Simulation summary

r2SCAN predicts that niobium trialuminide in #139 (D0₂₂, ideal shear in the (001)[010] system, relaxed (other stresses zero)) (remark: past the first instability in r2SCAN) has a shortest Nb-Al distance (among the unstrained crystal's neighbours, at the highest stress) of 2.65 Å, a longest Nb-Al distance (among the unstrained crystal's neighbours, at the highest stress) of 3.60 Å, a shortest Al-Al distance (among the unstrained crystal's neighbours, at the highest stress) of 2.62 Å and a longest Al-Al distance (among the unstrained crystal's neighbours, at the highest stress) of 3.43 Å.